An In atom (neighbours O at 2.11, 2.19, 2.21 and 2.38 Å; H at 2.10 Å; nearest metal Ga at 3.03 Å; 1.94 Å from the defect) with the most spin in its sphere at an O vacancy holding one H (charge 0; as H on metal; the missing O was bonded to 2 In and 1 Ga; nearest metals In at 1.9 Å, Ga at 2.0 Å, In at 2.2 Å, Zn at 3.9 Å and Zn at 3.9 Å) in low-density non-crystalline InGaZnO4 (mass density 5.53 g/cm³) was studied in r²SCAN (remark: not checked against measurements; a learned potential made the glass; this method's Ga and In couplings were 30 to 70% too small in two measured radicals; the isotropic part lacks core polarization; this form is never the stable one in HSE06), where its isotropic part of the ¹¹⁵In hyperfine tensor equals 2484 MHz, its smallest-magnitude eigenvalue of the In-115 hyperfine matrix equals 2418 MHz, its ¹¹⁵In A-tensor principal value (middle by absolute value) equals 2425 MHz and its principal hyperfine parameter Aii of ¹¹⁵In (largest in magnitude) equals 2607 MHz.

Within r²SCAN, an In atom (neighbours O at 2.14, 2.15, 2.17, 2.17 and 2.45 Å; nearest metal Ga at 3.16 Å; 2.24 Å from the defect) at an O vacancy (charge +1; the missing O was bonded to 3 In and 1 Zn; nearest metals In at 2.1 Å, Zn at 2.2 Å, In at 2.2 Å, In at 2.6 Å and Ga at 3.3 Å) in amorphous In-Ga-Zn-O (In:Ga:Zn = 2:1:1) (remark: not checked against measurements; a learned potential made the glass; it may ionize in a larger cell; this method's Ga and In couplings were 30 to 70% too small in two measured radicals; the isotropic part lacks core polarization; this form is never the stable one in HSE06) is found to have an isotropic part of the ¹¹⁵In hyperfine tensor of 1348 MHz, a smallest-magnitude eigenvalue of the In-115 hyperfine matrix of 1322 MHz, a ¹¹⁵In A-tensor principal value (middle by absolute value) of 1324 MHz and a principal hyperfine parameter Aii of ¹¹⁵In (largest in magnitude) of 1398 MHz.

Within r²SCAN, an In atom (neighbours O at 2.09, 2.10, 2.11, 2.18 and 2.24 Å; nearest metal Ga at 3.19 Å; 4.28 Å from the defect) at an O vacancy (charge +1; the missing O was bonded to 1 In and 3 Ga; nearest metals Ga at 1.9 Å, Ga at 2.2 Å, Ga at 2.3 Å, In at 2.5 Å and Ga at 3.4 Å) in amorphous indium-gallium oxide (1:5 In:Ga) (remark: not checked against measurements; a learned potential made the glass; this method's Ga and In couplings were 30 to 70% too small in two measured radicals; the isotropic part lacks core polarization; this form is never the stable one in HSE06) is found to have an isotropic part of the ¹¹⁵In hyperfine tensor of 121 MHz, a smallest-magnitude eigenvalue of the In-115 hyperfine matrix of 119 MHz, a ¹¹⁵In A-tensor principal value (middle by absolute value) of 119 MHz and a principal hyperfine parameter Aii of ¹¹⁵In (largest in magnitude) of 125 MHz.

An In atom (neighbours O at 2.05, 2.14, 2.15, 2.18 and 2.35 Å; nearest metal Zn at 2.98 Å; 7.22 Å from the defect) at an O vacancy holding one H (charge 0; as H on metal; the missing O was bonded to 1 In, 1 Ga and 1 Zn; nearest metals In at 2.0 Å, Zn at 2.1 Å, Ga at 2.5 Å, Ga at 3.2 Å and Zn at 3.5 Å) in amorphous In-Ga-Zn-O (In:Ga:Zn = 1:2:1) was studied in r²SCAN (remark: not checked against measurements; a learned potential made the glass; this method's Ga and In couplings were 30 to 70% too small in two measured radicals; the isotropic part lacks core polarization; this form is never the stable one in HSE06), where its isotropic part of the ¹¹⁵In hyperfine tensor equals 30.6 MHz, its smallest-magnitude eigenvalue of the In-115 hyperfine matrix equals 29.5 MHz, its ¹¹⁵In A-tensor principal value (middle by absolute value) equals 29.6 MHz and its principal hyperfine parameter Aii of ¹¹⁵In (largest in magnitude) equals 32.8 MHz.

An In atom (neighbours O at 2.05, 2.08, 2.14 and 2.28 Å; nearest metal Ga at 2.87 Å; 5.02 Å from the defect) at an O vacancy holding one H (charge 0; as H on metal; the missing O was bonded to 2 Ga and 1 Zn; nearest metals Ga at 1.9 Å, Zn at 1.9 Å, Ga at 2.5 Å, Ga at 3.2 Å and In at 3.4 Å) in amorphous In-Ga-Zn-O (In:Ga:Zn = 1:3:2) was studied in HSE06 on r2SCAN geometries (remark: not checked against measurements; a learned potential made the glass; this method's Ga and In couplings were 30 to 70% too small in two measured radicals; the isotropic part lacks core polarization; this form is never the stable one in HSE06), where its isotropic part of the ¹¹⁵In hyperfine tensor equals 2178 MHz, its smallest-magnitude eigenvalue of the In-115 hyperfine matrix equals 2119 MHz, its ¹¹⁵In A-tensor principal value (middle by absolute value) equals 2125 MHz and its principal hyperfine parameter Aii of ¹¹⁵In (largest in magnitude) equals 2289 MHz.

Within LAK on r2SCAN geometries, an In atom (neighbours O at 2.03, 2.08, 2.13, 2.18 and 2.30 Å; nearest metal Ga at 2.95 Å; 4.71 Å from the defect) at an O vacancy (charge +1; the missing O was bonded to 1 In, 1 Ga and 1 Zn; nearest metals Ga at 1.7 Å, In at 2.0 Å, Zn at 2.3 Å, In at 3.2 Å and Zn at 3.4 Å) in amorphous In-Ga-Zn-O (In:Ga:Zn = 4:2:3) (remark: not checked against measurements; a learned potential made the glass; the isotropic part lacks core polarization; this form is never the stable one in HSE06) is found to have an isotropic part of the ¹¹⁵In hyperfine tensor of 27.6 MHz, a smallest-magnitude eigenvalue of the In-115 hyperfine matrix of 24.2 MHz, a ¹¹⁵In A-tensor principal value (middle by absolute value) of 24.7 MHz and a principal hyperfine parameter Aii of ¹¹⁵In (largest in magnitude) of 33.8 MHz.

An In atom (neighbours O at 2.11, 2.12, 2.13, 2.21 and 2.32 Å; nearest metal Zn at 3.10 Å; 2.49 Å from the defect) at an O vacancy (charge +1; the missing O was bonded to 2 In and 2 Zn; nearest metals Zn at 1.8 Å, In at 2.2 Å, In at 2.5 Å, Zn at 2.6 Å and Ga at 3.3 Å) in amorphous In-Ga-Zn oxide (In:Ga:Zn = 1:1:2) was studied in LAK on r2SCAN geometries (remark: not checked against measurements; a learned potential made the glass; the isotropic part lacks core polarization; this form is never the stable one in HSE06), where its isotropic part of the ¹¹⁵In hyperfine tensor equals 324 MHz, its smallest-magnitude eigenvalue of the In-115 hyperfine matrix equals 308 MHz, its ¹¹⁵In A-tensor principal value (middle by absolute value) equals 311 MHz and its principal hyperfine parameter Aii of ¹¹⁵In (largest in magnitude) equals 355 MHz.

An In atom (neighbours O at 2.08, 2.18, 2.22, 2.26 and 2.28 Å; nearest metal In at 3.01 Å; 1.88 Å from the defect) at an O vacancy (charge +1; the missing O was bonded to 3 In; nearest metals In at 1.5 Å, In at 1.9 Å, In at 3.4 Å, Zn at 3.5 Å and In at 3.5 Å) in amorphous indium-zinc oxide (2:1 In:Zn) was studied in HSE06 on r2SCAN geometries (remark: not checked against measurements; a learned potential made the glass; it may ionize in a larger cell; this method's Ga and In couplings were 30 to 70% too small in two measured radicals; the isotropic part lacks core polarization; this form is never the stable one in HSE06), where its isotropic part of the ¹¹⁵In hyperfine tensor equals 941 MHz, its smallest-magnitude eigenvalue of the In-115 hyperfine matrix equals 893 MHz, its ¹¹⁵In A-tensor principal value (middle by absolute value) equals 896 MHz and its principal hyperfine parameter Aii of ¹¹⁵In (largest in magnitude) equals 1035 MHz.

Within LAK on r2SCAN geometries, an In atom (neighbours O at 2.10, 2.10, 2.12, 2.21 and 2.27 Å; nearest metal Zn at 3.26 Å; 2.6 Å from the defect) at an O vacancy (charge +1; the missing O was bonded to 2 In and 2 Zn; nearest metals In at 1.8 Å, Zn at 2.3 Å, In at 2.6 Å, Zn at 3.2 Å and Zn at 3.3 Å) in amorphous In-Zn oxide (In:Zn = 1:3) (remark: not checked against measurements; a learned potential made the glass; it may ionize in a larger cell; the isotropic part lacks core polarization; this form is never the stable one in HSE06) is found to have an isotropic part of the ¹¹⁵In hyperfine tensor of 38.0 MHz, a smallest-magnitude eigenvalue of the In-115 hyperfine matrix of 32.0 MHz, a ¹¹⁵In A-tensor principal value (middle by absolute value) of 33.0 MHz and a principal hyperfine parameter Aii of ¹¹⁵In (largest in magnitude) of 51.0 MHz.

An In atom (neighbours O at 2.11, 2.12, 2.14, 2.19, 2.24 and 2.38 Å; nearest metal In at 3.13 Å; 4.39 Å from the defect) at an O vacancy holding one H (charge 0; as H on metal; the missing O was bonded to 3 In and 1 Zn; nearest metals In at 1.9 Å, Ga at 1.9 Å, In at 2.5 Å, In at 3.0 Å and Zn at 3.0 Å) in amorphous In-Ga-Zn-O (In:Ga:Zn = 4:1:1) was studied in LAK on r2SCAN geometries (remark: not checked against measurements; a learned potential made the glass; the structure isn't a minimum in HSE06; it may ionize in a larger cell; the isotropic part lacks core polarization; this form is never the stable one in HSE06), where its isotropic part of the ¹¹⁵In hyperfine tensor equals 23.7 MHz, its smallest-magnitude eigenvalue of the In-115 hyperfine matrix equals 22.9 MHz, its ¹¹⁵In A-tensor principal value (middle by absolute value) equals 23.2 MHz and its principal hyperfine parameter Aii of ¹¹⁵In (largest in magnitude) equals 24.8 MHz.

An In atom (neighbours O at 2.15, 2.16, 2.20, 2.25, 2.25 and 2.27 Å; nearest metal Zn at 3.02 Å; 3.97 Å from the defect) at interstitial H (charge 0; as H on metal; nearest metals Zn at 1.6 Å, Zn at 1.9 Å, In at 2.4 Å, Zn at 3.1 Å and Zn at 3.2 Å) in amorphous In-Zn oxide (In:Zn = 1:1) was studied in LAK on r2SCAN geometries (remark: a learned potential made the glass; the structure isn't a minimum in HSE06; the isotropic part lacks core polarization; this form is never the stable one in HSE06), where its isotropic part of the ¹¹⁵In hyperfine tensor equals -38.2 MHz, its smallest-magnitude eigenvalue of the In-115 hyperfine matrix equals -37.1 MHz, its ¹¹⁵In A-tensor principal value (middle by absolute value) equals -38.3 MHz and its principal hyperfine parameter Aii of ¹¹⁵In (largest in magnitude) equals -39.2 MHz.

An In atom (neighbours O at 2.09, 2.11, 2.13 and 2.36 Å; nearest metal Ga at 3.09 Å; 1.88 Å from the defect) at an O vacancy (charge +1; the missing O was bonded to 1 In and 2 Ga; nearest metals Ga at 1.8 Å, In at 1.9 Å, Ga at 2.8 Å, Ga at 3.2 Å and Ga at 3.6 Å) in amorphous In-Ga-Zn-O (In:Ga:Zn = 2:3:1) was studied in r²SCAN (remark: not checked against measurements; a learned potential made the glass; this method's Ga and In couplings were 30 to 70% too small in two measured radicals; the isotropic part lacks core polarization; this form is never the stable one in HSE06), where its isotropic part of the ¹¹⁵In hyperfine tensor equals 1919 MHz, its smallest-magnitude eigenvalue of the In-115 hyperfine matrix equals 1854 MHz, its ¹¹⁵In A-tensor principal value (middle by absolute value) equals 1858 MHz and its principal hyperfine parameter Aii of ¹¹⁵In (largest in magnitude) equals 2046 MHz.